revPBE gives a free-standing 2D crystal of PbTl2GeTe2 (uniaxial strain ε_xx = +2.4%, x ∥ shortest lattice vector) (remark: doubtful) an electronic DOS in a window of about ±0.2 eV centered on the Fermi energy of 0.057 states/eV per atom. PBEsol gives HfZrN2 (P3m1) a ΔH_f of -1.94 eV per atom. PBE predicts that MgCoO2 (Cm) has a volumetric mass density of 3.976 g/cm3, an average nearest-neighbor distance ⟨d_NN⟩ of 1.979 Å, a lattice parameter along the a axis of 11.82 Å, a unit-cell edge length b of 3.282 Å, a length of lattice vector c of 7.659 Å and a conventional-cell β of 103.7 °. vdW-DF-cx gives TaMnRuAl (F-43m) (-0.5% equibiaxial strain in (001)) an average volume per atom of 13.8 Å3/atom. LAK predicts that In3NSb2 (I-4m2) has a theoretical band-gap energy of 0.00 eV. PBEsol predicts that LiAgGeS3 (P2_1) has a theoretical band-gap energy of 1.64 eV. PBE gives CaGe2 (Cmmm) (remark: doubtful) a mean Fermi speed of 7.439 10⁵ m/s. HSE06@PBE gives MgCdZn2S4 (Cm) a theoretical minimum vertical band gap of 3.095 eV. RPBE predicts that NaAuHg (P-6m2) has a lowest optical phonon frequency at Γ (imaginary shown as negative) of 18.48 cm^-1. PBEsol predicts that ZnHg3S4 (Cm) (at the lattice parameters of ZnCd3S4) has an average nearest-neighbor distance ⟨d_NN⟩ of 2.413 Å and an average nearest-neighbor distance at the 4-coordinate Hg site of 2.519 Å. r2SCAN gives AgBF4 (Cmcm) (at the lattice parameters of NaBF4) (remark: doubtful) an orientationally averaged effective hole mass (harmonic average) of 7.842 mₑ. PBE0@PBE predicts that MgCdZn2O4 (Pm) has a theoretical minimum vertical band gap of 3.131 eV.